DFT results

crystal	space group	case	theory	remark	result
film of Pm-3m KMgH<sub>3</sub>(110) on Fd-3m ZnGa<sub>2</sub>O<sub>4</sub>(110)	-	-	r2SCAN+rVV10	-	W<sub>sep</sub> 2.10 J/m^2; shortest interatomic distance across the interface 1.64 Å; dipole-induced potential shift at the interface -2.07 eV
film of Pn-3m Cu<sub>2</sub>O(111) on P-3m1 Ba<sub>5</sub>Nb<sub>4</sub>O<sub>15</sub>(0001)	-	-	r2SCAN+rVV10	-	W<sub>sep</sub> 0.994 J/m^2; shortest interatomic distance across the interface 1.91 Å; dipole-induced potential shift at the interface 2.48 eV
film of Fm-3m LiF(100) on P4<sub>2</sub>/nmc HfO<sub>2</sub>(001)	-	-	r2SCAN+rVV10	-	W<sub>sep</sub> 0.518 J/m^2; shortest interatomic distance across the interface 1.93 Å; dipole-induced potential shift at the interface -1.84 eV
AlOs<sub>2</sub>Ta<sub>5</sub>Zr<sub>4</sub>	Amm2, #38	-	r²SCAN	-	shear modulus 75 GPa; Young modulus 198 GPa
film of P-42<sub>1</sub>c Pd<sub>4</sub>S(001) on Pnma TiSi(110)	-	-	r2SCAN+rVV10	-	W<sub>sep</sub> 4.22 J/m^2; shortest interatomic distance across the interface 2.28 Å; work function of Pd<sub>4</sub>S minus that of TiSi 0.292 eV
PbTi<sub>x</sub>Ge<sub>1−x</sub>O<sub>3</sub> (x = 0.25)/NaSbO<sub>3</sub> heterostructure on a (001) LaAl<sub>0.5</sub>Ga<sub>0.5</sub>O<sub>3</sub> substrate	-	-	a dielectric-dependent hybrid with spin–orbit coupling	-	valence band offset (PbTi<sub>0.25</sub>Ge<sub>0.75</sub>O<sub>3</sub> relative to NaSbO<sub>3</sub>) 1.89 eV; theoretical band gap E<sub>g</sub> of PbTi<sub>0.25</sub>Ge<sub>0.75</sub>O<sub>3</sub> 2.75 eV; theoretical band gap E<sub>g</sub> of NaSbO<sub>3</sub> 3.76 eV
LuB<sub>3</sub>	Pmc2<sub>1</sub>, #26	-	r²SCAN	-	formation energy per atom -0.60 eV atom⁻¹
Fe(110) on TaN(10−10) (tungsten carbide structure)	-	-	r2SCAN+rVV10	-	W<sub>sep</sub> 3.26 J/m^2; work of adhesion W<sub>ad</sub> (at most 2γ_metal) 3.26 J/m^2; angle of contact 81.4 deg; interface spacing 1.73 Å
ReZrSi	P4/nmm, #129	(111) slab	r²SCAN	-	work function Φ 4.42 eV
film of Fm-3m RbF(100) on Pnma SrSnO<sub>3</sub>(010)	-	-	r2SCAN+rVV10	-	W<sub>sep</sub> 1.71 J/m^2; shortest interatomic distance across the interface 2.15 Å; dipole-induced potential shift at the interface -2.38 eV
Ru(0001) on ScPO4(100) (zircon structure)	-	-	r2SCAN+rVV10 with HSE06 band edges	-	n-type Schottky barrier height 2.40 eV
film of P3<sub>1</sub>21 AlPO<sub>4</sub>(0001) on P3<sub>1</sub>21 AlAsO<sub>4</sub>(0001)	-	-	r2SCAN+rVV10	-	shortest interatomic distance across the interface 1.74 Å
F-43m GaP(110) on Fddd Sc2Se3(001)	-	-	r2SCAN+rVV10	-	W<sub>sep</sub> 1.17 J/m^2; shortest interatomic distance across the interface 2.48 Å; dipole-induced potential shift at the interface 0.477 eV
Fm-3m Ag(111) on P-3m1 Sm2O2S(01-11), fit 2	-	-	r2SCAN+rVV10	this method failed a lab check: work of separation	W<sub>sep</sub> 0.813 J/m^2
film of F-43m CdS(111)A on R-3 ZnGeO<sub>3</sub>(0001)	-	-	r2SCAN+rVV10	-	W<sub>sep</sub> 0.874 J/m^2; shortest interatomic distance across the interface 2.36 Å; dipole-induced potential shift at the interface -0.136 eV
Al0.0625Ga0.9375As0.5625Sb0.4375/In0.75Al0.25As on InP(001)	-	-	HSE06 with spin–orbit coupling	-	conduction band offset (In<sub>0.75</sub>Al<sub>0.25</sub>As relative to Al<sub>0.0625</sub>Ga<sub>0.9375</sub>As<sub>0.5625</sub>Sb<sub>0.4375</sub>) -0.285 eV; valence band offset (Al<sub>0.0625</sub>Ga<sub>0.9375</sub>As<sub>0.5625</sub>Sb<sub>0.4375</sub> relative to In<sub>0.75</sub>Al<sub>0.25</sub>As) 0.399 eV; theoretical band gap E<sub>g</sub> of Al<sub>0.0625</sub>Ga<sub>0.9375</sub>As<sub>0.5625</sub>Sb<sub>0.4375</sub> 0.764 eV; theoretical band gap E<sub>g</sub> of In<sub>0.75</sub>Al<sub>0.25</sub>As 0.878 eV
In<sub>x</sub>Ga<sub>1−x</sub>Sb (x = 0.25)/Al<sub>x</sub>Ga<sub>1−x</sub>Sb (x = 0.125) heterostructure on a (001) GaSb substrate	-	-	HSE06 with spin–orbit coupling	-	conduction band offset (Al<sub>0.125</sub>Ga<sub>0.875</sub>Sb relative to In<sub>0.25</sub>Ga<sub>0.75</sub>Sb) 0.179 eV; valence band offset (In<sub>0.25</sub>Ga<sub>0.75</sub>Sb relative to Al<sub>0.125</sub>Ga<sub>0.875</sub>Sb) 0.138 eV; theoretical band gap E<sub>g</sub> of In<sub>0.25</sub>Ga<sub>0.75</sub>Sb 0.400 eV; theoretical band gap E<sub>g</sub> of Al<sub>0.125</sub>Ga<sub>0.875</sub>Sb 0.716 eV
OsZrB	I4<sub>1</sub>md, #109	-	r²SCAN	-	formation energy per atom -0.32 eV atom⁻¹
MoSSe/ZrSSe bilayer	-	-	r2SCAN+rVV10 with HSE06 band edges	-	conduction band offset (MoSSe relative to ZrSSe) 1.25 eV
P63/mmc MnBi(10-11) on Cmcm ZrSi2(021)	-	-	r2SCAN+rVV10	-	W<sub>sep</sub> 1.91 J/m^2; shortest interatomic distance across the interface 2.37 Å; work function of MnBi minus that of ZrSi<sub>2</sub> -1.30 eV
Pm-3m YPd3(100) on Fm-3m MgO(100)	-	-	r2SCAN+rVV10	-	shortest interatomic distance across the interface 2.36 Å; dipole-induced potential shift at the interface 1.63 eV
Pmmn Cu<sub>3</sub>Sn(100)/Fm-3m Li<sub>2</sub>Te(111) interface	-	-	r2SCAN+rVV10 with HSE06 band edges	this method failed a lab check: a barrier's change between two metals on one substrate	n-type Schottky barrier height 1.94 eV; p-type Schottky barrier height 0.984 eV
P42/mnm IrO2(100) on Fm-3m Li2Te(110), fit 2	-	-	r2SCAN+rVV10 with HSE06 band edges	this method failed a lab check: a barrier's change between two metals on one substrate	n-type Schottky barrier height 2.26 eV; p-type Schottky barrier height 0.663 eV
film of Fddd Ag<sub>2</sub>SeO<sub>4</sub>(011) on I4/mcm SrS<sub>2</sub>(112)	-	-	r2SCAN+rVV10	-	W<sub>sep</sub> 1.34 J/m^2; shortest interatomic distance across the interface 2.43 Å; dipole-induced potential shift at the interface 1.16 eV